DFT results

1. In6N2P2SbAs (P1): r2SCAN+SOC (remark: doubtful: it includes the strain energy of another functional's geometry) E$_f$ -0.13 eV atom⁻¹
2. W3Cr (Pm-3n): HSE06 (remark: doubtful: it includes the strain energy of another functional's geometry) E$_f$ 0.44 eV atom⁻¹